DFT results

amorphous 5:1:6 indium-gallium-zinc oxide, In atom (neighbours O at 2.10, 2.15, 2.19, 2.30, 2.36 and 2.38 Å; nearest metal Zn at 3.07 Å; 2.57 Å from the defect) at interstitial H (charge +1; as a hydroxyl; nearest metals Zn at 2.5 Å, In at 2.6 Å, In at 2.7 Å, In at 3.1 Å and Ga at 3.2 Å) by HSE06 on r2SCAN geometries (remark: such values missed their lab check, which had only other elements; a learned potential made the glass) => quadrupole coupling C_Q of ¹¹⁵In 189 MHz, field-gradient asymmetry η 0.70
amorphous 3:1:2 indium-gallium-zinc oxide, In atom (bonded to 5 O; 2.12 Å from the defect) at an O vacancy (charge +2; the missing O was bonded to 3 In; nearest metals In at 2.1 Å, In at 2.2 Å, In at 2.6 Å, In at 2.7 Å and Zn at 3.6 Å) by HSE06 on r2SCAN geometries (remark: such values missed their lab check, which had only other elements; a learned potential made the glass) => quadrupole coupling C_Q of ¹¹⁵In 214 MHz
a-InGaZnO4 (cooling rate 270 K/ps), In atom (bonded to 6 O; 3.90 Å from the defect) at interstitial H (charge -1; as H on metal; nearest metals Ga at 1.7 Å, Zn at 1.8 Å, Zn at 2.6 Å, In at 3.0 Å and Ga at 3.1 Å) by HSE06 on r2SCAN geometries (remark: such values missed their lab check, which had only other elements; a learned potential made the glass; usually not the lowest form at this charge) => quadrupole coupling C_Q of ¹¹⁵In 201 MHz
a-InGaO (In:Ga = 2:1), In atom (bonded to 6 O; 3.77 Å from the defect) at an O vacancy (charge +2; the missing O was bonded to 2 In and 1 Ga; nearest metals Ga at 1.8 Å, In at 2.5 Å, In at 2.6 Å, In at 2.9 Å and In at 3.4 Å) by HSE06 on r2SCAN geometries (remark: such values missed their lab check, which had only other elements; a learned potential made the glass; includes a lasting rearrangement of the glass) => quadrupole coupling C_Q of ¹¹⁵In -175 MHz
amorphous 4:1:1 indium-gallium-zinc oxide, In atom (bonded to 5 O; to 4 O without the defect; 3.89 Å from the defect) at an O vacancy holding one H (charge -1; as H on metal; the missing O was bonded to 4 In; nearest metals In at 1.8 Å, In at 2.0 Å, In at 2.6 Å, In at 2.8 Å and In at 3.4 Å) by HSE06 on r2SCAN geometries (remark: such values missed their lab check, which had only other elements; a learned potential made the glass; it may ionize in a larger cell; metals trap two of the electrons, and in HSE06 such forms are almost never as stable as charge +1; the sign means little, as η is near 1) => quadrupole coupling C_Q of ¹¹⁵In 184 MHz
amorphous 3:1:1 indium-gallium-zinc oxide, In atom (bonded to 5 O; to 6 O without the defect; 2.42 Å from the defect) at an O vacancy (charge +2; the missing O was bonded to 2 In and 2 Zn; nearest metals Zn at 2.2 Å, In at 2.4 Å, In at 2.5 Å, Zn at 2.7 Å and Ga at 3.4 Å) by HSE06 on r2SCAN geometries (remark: such values missed their lab check, which had only other elements; a learned potential made the glass) => quadrupole coupling C_Q of ¹¹⁵In 169 MHz
amorphous 2:3:1 indium-gallium-zinc oxide, In atom (bonded to 5 O; 3.74 Å from the defect) at an O vacancy (charge +2; the missing O was bonded to 1 In and 2 Ga; nearest metals In at 2.2 Å, Ga at 2.2 Å, Ga at 2.3 Å, In at 3.4 Å and Zn at 3.4 Å) by HSE06 on r2SCAN geometries (remark: such values missed their lab check, which had only other elements; a learned potential made the glass) => quadrupole coupling C_Q of ¹¹⁵In 128 MHz
a-InZnO (In:Zn = 5:1), In atom (bonded to 5 O at 2.10 to 2.29 Å), defect-free, quenched sample 2 by r2SCAN with semicore states (remark: such values missed their lab check, which had only other elements; a learned potential made the glass) => quadrupole coupling C_Q of ¹¹⁵In -169 MHz
non-crystalline In2O3, In atom (bonded to 6 O; 3.51 Å from the defect) at interstitial H (charge -1; as a hydroxyl; nearest metals In at 2.6 Å, In at 2.7 Å, In at 2.8 Å, In at 2.8 Å and In at 3.1 Å) by LAK on r2SCAN geometries (remark: such values missed their lab check, which had only other elements; a learned potential made the glass; it may ionize in a larger cell; metals trap two of the electrons, and in HSE06 such forms are almost never as stable as charge +1; includes a lasting rearrangement of the glass) => quadrupole coupling C_Q of ¹¹⁵In 201 MHz
amorphous 2:1:1 indium-gallium-zinc oxide, In atom (bonded to 6 O; 2.61 Å from the defect) at interstitial H (charge +1; as a hydroxyl; nearest metals Zn at 2.2 Å, Ga at 2.4 Å, Zn at 2.4 Å, In at 2.6 Å and In at 2.8 Å) by HSE06 on r2SCAN geometries (remark: such values missed their lab check, which had only other elements; a learned potential made the glass) => quadrupole coupling C_Q of ¹¹⁵In 102 MHz
amorphous 4:2:3 indium-gallium-zinc oxide, In atom (bonded to 6 O; 2.71 Å from the defect) at interstitial H (charge +1; as a hydroxyl; nearest metals Zn at 2.4 Å, Zn at 2.5 Å, Ga at 2.6 Å, In at 2.7 Å and In at 2.8 Å) by LAK on r2SCAN geometries (remark: such values missed their lab check, which had only other elements; a learned potential made the glass) => quadrupole coupling C_Q of ¹¹⁵In 238 MHz
amorphous 2:1:2 indium-gallium-zinc oxide, In atom (bonded to 6 O; 3.55 Å from the defect) at an O vacancy (charge 0; the missing O was bonded to 2 In and 2 Zn; nearest metals Zn at 1.8 Å, In at 1.9 Å, Zn at 2.2 Å, In at 2.5 Å and In at 2.9 Å) by LAK on r2SCAN geometries (remark: such values missed their lab check, which had only other elements; a learned potential made the glass; it may ionize in a larger cell) => quadrupole coupling C_Q of ¹¹⁵In 138 MHz
amorphous 1:1:2 indium-gallium-zinc oxide, In atom (bonded to 6 O; 4.00 Å from the defect) at an O vacancy holding two H (charge +2; as one H on metal and a hydroxyl; the missing O was bonded to 3 In and 1 Zn; nearest metals Zn at 1.9 Å, In at 2.0 Å, In at 2.3 Å, In at 2.9 Å and Zn at 3.7 Å) by r²SCAN (remark: such values missed their lab check, which had only other elements; a learned potential made the glass) => quadrupole coupling C_Q of ¹¹⁵In 192 MHz, field-gradient asymmetry η 0.78
a-InZnO (In:Zn = 1:2), In atom (bonded to 6 O; 3.63 Å from the defect) at interstitial H (charge -1; as a hydroxyl; nearest metals Zn at 2.4 Å, Zn at 2.5 Å, In at 2.6 Å, In at 2.6 Å and In at 2.8 Å) by LAK on r2SCAN geometries (remark: such values missed their lab check, which had only other elements; a learned potential made the glass; it may ionize in a larger cell; metals trap two of the electrons, and in HSE06 such forms are almost never as stable as charge +1; includes a lasting rearrangement of the glass) => quadrupole coupling C_Q of ¹¹⁵In -143 MHz
amorphous In-Ga-Zn oxide (In:Ga:Zn = 1:1:4), In atom (bonded to 6 O at 2.18 to 2.38 Å), defect-free, quenched sample 2 by LAK on r2SCAN geometries (remark: such values missed their lab check, which had only other elements; a learned potential made the glass) => quadrupole coupling C_Q of ¹¹⁵In 231 MHz